First-principles data

With DFT (PBE), we obtain for In (Fm-3m) a compression modulus of 36 GPa. As measured, In (tetragonal, I4/mmm) has a bulk modulus of 41.1 GPa (298 K).

Calculations on CSi3 (P-3m1, trigonal) (in the unit cell of Ge3C) with DFT-LDA yield an average nearest-neighbor distance ⟨dNN⟩ of 2.126 angstrom and an average first-shell bond length around the Si site of 2.309 angstrom.

With DFT (PBEsol), we obtain for CuPtSn2 (P-3m1, trigonal) (-1.6% biaxial strain parallel to (0001)) an electronic density of states near the Fermi level (within about 0.2 eV) of 0.335 states/eV per atom, a mean Fermi velocity ⟨vF⟩ of 9.715 10⁵ m/s and an average in-plane normal stress (+ tensile, − compressive) of -2.675 GPa.

Calculations on Ga2LaLuO6 (I-42m, tetragonal) with DFT (PBEsol) yield a calculated band-gap energy of 3.8 eV.